According to DD-r2SCAN, O incorporated on the F sublattice (O_F) in fluorite CaF2 (N↑ − N↓ equivalent to 0 μB at q = +1 and 1 μB at q = 0) (remark: a lower electronic state was found; such values missed their lab check) has a relaxation energy in charge state +1, from the equilibrium geometry of charge state 0 of 3.98 eV and a relaxation energy in charge state 0, from the equilibrium geometry of charge state +1 of 6.47 eV. At the DD-r2SCAN level, Zr incorporated on the Mg sublattice (Zr_Mg) in MgO (N↑ − N↓ equivalent to 0 μB at q = +2 and 1 μB at q = +1) (remark: such values missed their lab check) shows a relaxation energy in charge state +2, from the equilibrium geometry of charge state +1 of 1.35 eV, a Huang–Rhys S of the final charge state +2 after a vertical transition at the geometry of charge state +1 of 16, an effective phonon frequency ħΩ for charge state +2 in the +2/+1 configuration coordinate diagram of 80 meV, a relaxation energy in charge state +1, from the equilibrium geometry of charge state +2 of 1.37 eV, a Huang–Rhys S of the final charge state +1 after a vertical transition at the geometry of charge state +2 of 17 and an effective phonon frequency ħΩ for charge state +1 in the +2/+1 configuration coordinate diagram of 78 meV. According to DFT-r2SCAN, an Au–Si defect pair (Au_Si–Si_i) in Si (total magnetic moment 1 μB for q = 0 and 0 μB for q = -1, metastable configuration at q = -1) (remark: it has rearranged away from the named sites; one charge is never the lowest (negative U); one charge would lose its carrier to a band; such values missed their lab check) has a relaxation energy in charge state 0, from the equilibrium geometry of charge state -1 of 0.01 eV, a Huang–Rhys S of the final charge state 0 after a vertical transition at the geometry of charge state -1 of 0.20, an effective phonon frequency ħΩ for charge state 0 in the 0/-1 configuration coordinate diagram of 33 meV, a relaxation energy in charge state -1, from the equilibrium geometry of charge state 0 of 0.01 eV, a Huang–Rhys S of the final charge state -1 after a vertical transition at the geometry of charge state 0 of 0.20 and an effective phonon frequency ħΩ for charge state -1 in the 0/-1 configuration coordinate diagram of 33 meV. At the DD-r2SCAN level, As on O's site in bixbyite In2O3 (Ia-3) (net spin 0 μB at charge +3 and 1 μB at charge +2, in a metastable form at charge +3) (remark: it has rearranged away from the named sites; a lower electronic state was found; one charge is never the lowest (negative U); such values missed their lab check) shows a relaxation energy in charge state +3, from the equilibrium geometry of charge state +2 of 2.36 eV. At the HISS level, a S–Zr defect pair (S_O–Zr_Si) in α-quartz SiO2 (N↑ − N↓ equivalent to 1 μB at q = +1 and 0 μB at q = 0) (remark: it has rearranged away from the named sites; such values missed their lab check) shows a relaxation energy in charge state +1, from the equilibrium geometry of charge state 0 of 1.66 eV and a relaxation energy in charge state 0, from the equilibrium geometry of charge state +1 of 1.56 eV. At the HISS level, P on Si's site in ZrSiO4 (I41/amd) (net spin 1 μB at charge 0 and 0 μB at charge -1, in a metastable form at charge 0) (remark: one charge is never the lowest (negative U); it has rearranged away from the named sites; a lower electronic state was found; such values missed their lab check) shows a relaxation energy in charge state 0, from the equilibrium geometry of charge state -1 of 3.09 eV and a relaxation energy in charge state -1, from the equilibrium geometry of charge state 0 of 2.43 eV. At the DFT-r2SCAN level, Si incorporated on the Al sublattice (Si_Al) in corundum (Al2O3) (N↑ − N↓ equivalent to 1 μB at q = -2 and 0 μB at q = -3) (remark: one charge would lose its carrier to a band; such values missed their lab check) shows a relaxation energy in charge state -2, from the equilibrium geometry of charge state -3 of 2.64 eV. At the DD-r2SCAN level, Sc incorporated on the La sublattice (Sc_La) in A-type La2O3 (N↑ − N↓ equivalent to 1 μB at q = +1 and 0 μB at q = 0) (remark: such values missed their lab check) shows a relaxation energy in charge state +1, from the equilibrium geometry of charge state 0 of 1.02 eV, a Huang–Rhys S of the final charge state +1 after a vertical transition at the geometry of charge state 0 of 35, an effective phonon frequency ħΩ for charge state +1 in the +1/0 configuration coordinate diagram of 23 meV, a relaxation energy in charge state 0, from the equilibrium geometry of charge state +1 of 1.14 eV, a Huang–Rhys S of the final charge state 0 after a vertical transition at the geometry of charge state +1 of 38 and an effective phonon frequency ħΩ for charge state 0 in the +1/0 configuration coordinate diagram of 25 meV. At the HISS level, Os incorporated on the Ga sublattice (Os_Ga) in GaAs (N↑ − N↓ equivalent to 1 μB at q = 0 and 2 μB at q = -1) (remark: the spin is unsure; such values missed their lab check) shows a relaxation energy in charge state 0, from the equilibrium geometry of charge state -1 of 0.17 eV, a Huang–Rhys S of the final charge state 0 after a vertical transition at the geometry of charge state -1 of 12, an effective phonon frequency ħΩ for charge state 0 in the 0/-1 configuration coordinate diagram of 14 meV, a relaxation energy in charge state -1, from the equilibrium geometry of charge state 0 of 0.16 eV, a Huang–Rhys S of the final charge state -1 after a vertical transition at the geometry of charge state 0 of 11 and an effective phonon frequency ħΩ for charge state -1 in the 0/-1 configuration coordinate diagram of 14 meV. At the DD-r2SCAN level, a vacancy of O in rutile TiO2 (P42/mnm) (net spin 0 μB at charge +2 and 1 μB at charge +1) (remark: depends on the cell's size; such values missed their lab check) shows a relaxation energy in charge state +2, from the equilibrium geometry of charge state +1 of 0.82 eV, a Huang–Rhys S of the final charge state +2 after a vertical transition at the geometry of charge state +1 of 16, an effective phonon frequency ħΩ for charge state +2 in the +2/+1 configuration coordinate diagram of 44 meV and an effective phonon frequency ħΩ for charge state +1 in the +2/+1 configuration coordinate diagram of 38 meV. According to DFT-HSE06, B incorporated on the Ge sublattice (B_Ge) in alpha-quartz GeO2 (P3_121, #152) (total magnetic moment 2 μB for q = +1 and 1 μB for q = 0, metastable configuration at q = 0) (remark: the same atoms are lower as another defect; such values missed their lab check) has a relaxation energy in charge state +1, from the equilibrium geometry of charge state 0 of 0.86 eV, a Huang–Rhys S of the final charge state +1 after a vertical transition at the geometry of charge state 0 of 24, an effective phonon frequency ħΩ for charge state +1 in the +1/0 configuration coordinate diagram of 27 meV, a relaxation energy in charge state 0, from the equilibrium geometry of charge state +1 of 1.14 eV, a Huang–Rhys S of the final charge state 0 after a vertical transition at the geometry of charge state +1 of 33 and an effective phonon frequency ħΩ for charge state 0 in the +1/0 configuration coordinate diagram of 28 meV. At the DFT-HSE06 level, a vacancy on the O sublattice (V_O) in wurtzite BeO (P6_3mc, #186) (N↑ − N↓ equivalent to 0 μB at q = +2 and 1 μB at q = +1) (remark: such values missed their lab check) shows a relaxation energy in charge state +2, from the equilibrium geometry of charge state +1 of 2.04 eV, a Huang–Rhys S of the final charge state +2 after a vertical transition at the geometry of charge state +1 of 30, an effective phonon frequency ħΩ for charge state +2 in the +2/+1 configuration coordinate diagram of 61 meV, a relaxation energy in charge state +1, from the equilibrium geometry of charge state +2 of 2.04 eV, a Huang–Rhys S of the final charge state +1 after a vertical transition at the geometry of charge state +2 of 26 and an effective phonon frequency ħΩ for charge state +1 in the +2/+1 configuration coordinate diagram of 71 meV. At the HISS level, N incorporated on the O sublattice (N_O) in HfSiO4 (I4_1/amd, #141) (N↑ − N↓ equivalent to 1 μB at q = 0 and 0 μB at q = -1) (remark: such values missed their lab check) shows a relaxation energy in charge state 0, from the equilibrium geometry of charge state -1 of 1.36 eV, a Huang–Rhys S of the final charge state 0 after a vertical transition at the geometry of charge state -1 of 34, an effective phonon frequency ħΩ for charge state 0 in the 0/-1 configuration coordinate diagram of 34 meV, a relaxation energy in charge state -1, from the equilibrium geometry of charge state 0 of 1.35 eV, a Huang–Rhys S of the final charge state -1 after a vertical transition at the geometry of charge state 0 of 32 and an effective phonon frequency ħΩ for charge state -1 in the 0/-1 configuration coordinate diagram of 36 meV. At the HISS level, a vacancy of Al next to a vacancy of N in wurtzite AlN (P63mc) (net spin 1 μB at charge -1 and 0 μB at charge -2) (remark: a lower electronic state was found; such values missed their lab check) shows a relaxation energy in charge state -1, from the equilibrium geometry of charge state -2 of 1.21 eV, a Huang–Rhys S of the final charge state -1 after a vertical transition at the geometry of charge state -2 of 28, an effective phonon frequency ħΩ for charge state -1 in the -1/-2 configuration coordinate diagram of 38 meV, a relaxation energy in charge state -2, from the equilibrium geometry of charge state -1 of 1.30 eV, a Huang–Rhys S of the final charge state -2 after a vertical transition at the geometry of charge state -1 of 26 and an effective phonon frequency ħΩ for charge state -2 in the -1/-2 configuration coordinate diagram of 45 meV. At the DD-r2SCAN level, Ca on La's site in rhombohedral LaAlO3 (R-3c) (net spin 1 μB at charge 0 and 0 μB at charge -1) (remark: from an extrapolated curve; such values missed their lab check) shows a relaxation energy in charge state 0, from the equilibrium geometry of charge state -1 of 0.93 eV and a Huang–Rhys S of the final charge state 0 after a vertical transition at the geometry of charge state -1 of 28. At the DFT-r2SCAN level, a vacancy on the Zn sublattice (V_Zn) in sphalerite (ZnS) (N↑ − N↓ equivalent to 1 μB at q = -1 and 0 μB at q = -2) (remark: one charge is never the lowest (negative U); less sure for a partly filled level; such values missed their lab check) shows a relaxation energy in charge state -1, from the equilibrium geometry of charge state -2 of 0.14 eV, a Huang–Rhys S of the final charge state -1 after a vertical transition at the geometry of charge state -2 of 4.8, an effective phonon frequency ħΩ for charge state -1 in the -1/-2 configuration coordinate diagram of 18 meV, a relaxation energy in charge state -2, from the equilibrium geometry of charge state -1 of 0.15 eV, a Huang–Rhys S of the final charge state -2 after a vertical transition at the geometry of charge state -1 of 5.2 and an effective phonon frequency ħΩ for charge state -2 in the -1/-2 configuration coordinate diagram of 21 meV.